At the r2SCAN ΔSCF on r2SCAN+rVV10 geometries level, an N atom (in C2H9N2Si; bonded to 2 C and Si) of the adsorbed product of the step N-SiH(NMe2)2* + NH3 → N-SiH(NH2)(NMe2)* + HNMe2 (earlier: SiH(NMe2)3 binds at N-H and loses NMe2 as HNMe2) on (0001)-oriented β-Si₃N₄ with surface concentrations of 6.0 × 10¹⁴ NH₂/cm² and 6.0 × 10¹⁴ NH/cm² (surface concentration Γ = 0.67 nm⁻²) (remark: not checked against measurements; the product may have lower forms) shows a N 1s core-level shift relative to N bonded to 2 C and Si in gas-phase SiH(NMe2)3 of -1.14 eV, a N 1s core-level shift in the initial-state approximation, referenced to N bonded to 2 C and Si in gaseous HSi(NMe2)3 of -0.37 eV and a final-state (screening) part of the N 1s shift (relative to N bonded to 2 C and Si in gaseous SiH(NMe2)3) of -0.77 eV. According to HSE06 ΔSCF on r2SCAN+rVV10 geometries, an N atom (in C4H12HfN2; bonded to 2 C and Hf) of the adsorbed product of the step O-H* + O-Hf(NMe2)3* → (O)2Hf(NMe2)2* + HNMe2 (earlier: Hf(NMe2)4 binds at O-H and loses NMe2 as HNMe2) on OH-terminated m-HfO₂(1̄11) (terminal OH: 2.3 nm⁻², bridging OH: 2.3 nm⁻²) (surface concentration Γ = 0.76 nm⁻²) (remark: not checked against measurements; the product may have lower forms) has a N 1s XPS chemical shift vs. N bonded to 2 C and one Hf in gaseous tetrakis(dimethylamido)hafnium of -0.35 eV. At the r2SCAN ΔSCF on r2SCAN+rVV10 geometries level, an N atom (in C16H41HfN4; bonded to 2 C and Hf; N-C 1.46 Å, N-Hf 2.01 Å) of reacted Hf(NEt2)4 (turned into C16H41HfN4 (with H from the slab, on O)) on amorphous SiO₂ surface at a coverage of 4.1 OH per nm² (surface concentration Γ = 0.34 nm⁻²) (remark: not checked against measurements; one small patch, and a learned potential made the glass; the surface is metastable, as it has a lower form; other products may be lower) shows a core-level N 1s binding-energy shift (relative to N bonded to 2 C and Hf in gaseous Hf(NEt2)4) of 0.30 eV, an initial-state part of the N 1s shift (relative to N bonded to 2 C and Hf in gaseous Hf(NEt2)4) of 0.76 eV and a final-state (screening) part of the N 1s shift (relative to N bonded to 2 C and Hf in gaseous Hf(NEt2)4) of -0.46 eV. According to r2SCAN ΔSCF on r2SCAN+rVV10 geometries, an N atom (in C8H25MoN4; bonded to 2 C and Mo; N-C 1.45 Å, N-Mo 2.02 Å) of reacted Mo(NMe2)4 (turned into C8H25MoN4 (with H from the slab, on Ru)) on Ru(0001), with a full layer of H in fcc hollows (coverage 0.99 per nm²) (remark: not checked against measurements; other products may be lower) has a core-level N 1s binding-energy shift (relative to N bonded to 2 C and Mo in gaseous Mo(NMe2)4, after adding the adsorbate-free surface's work function) of -0.47 eV, an initial-state part of the N 1s shift (relative to N bonded to 2 C and Mo in gaseous Mo(NMe2)4, after adding the adsorbate-free surface's work function) of 1.59 eV and a final-state (screening) part of the N 1s shift (relative to N bonded to 2 C and Mo in gaseous Mo(NMe2)4, after adding the adsorbate-free surface's work function) of -2.06 eV. According to r2SCAN ΔSCF on r2SCAN+rVV10 geometries, an N atom (in C6H18HfN3; bonded to 2 C and Hf, and to Ti of the surface; one of 2 alike) of the adsorbed product of the step Hf(NMe2)4 → Hf(NMe2)3* + NMe2* on clean TiN(100) slab (surface concentration Γ = 0.86 nm⁻²) (remark: not checked against measurements; the program warned about the relaxation's electronic state; the product may have lower forms; the hole is probably overscreened in this small cell) has a ΔBE(N 1s) vs. N bonded to 2 C and Hf in Hf(NMe2)4(g) after adding Φ of the adsorbate-free surface of -0.90 eV and a final-state (screening) part of the N 1s shift (relative to N bonded to 2 C and Hf in gaseous Hf(NMe2)4, after adding the adsorbate-free surface's work function) of -1.94 eV. At the PBEsol ΔSCF on r2SCAN geometries level, interstitial N next to interstitial N in wurtzite GaN (P63mc) (charge 0, atom: N with 4 Ga at 1.86 to 2.03 Å, 2.5 Å from the defect) (remark: such values missed their lab check) shows a change in nitrogen 1s binding energy from its perfect-crystal value of -0.47 eV. According to HSE06 ΔSCF on r2SCAN+rVV10 geometries, an N atom (bonded to 2 C and Si, and to Al of the surface; one of 2 alike) of intact adsorbed SiH(NMe2)3 on clean α-Al₂O₃(0001) (surface concentration Γ = 0.73 nm⁻²) (remark: not checked against measurements) has a N 1s core-level shift relative to N bonded to 2 C and Si in gas-phase SiH(NMe2)3 of 1.72 eV. At the HSE06 ΔSCF on r2SCAN geometries level, a B vacancy next to an O substitutional on N in h-BN (at the measured lattice, charge -2, atom: N with 3 B at 1.43 to 1.65 Å, 1.8 Å from the defect) (remark: such values missed their lab check) shows a change in nitrogen 1s binding energy from its perfect-crystal value of -3.16 eV.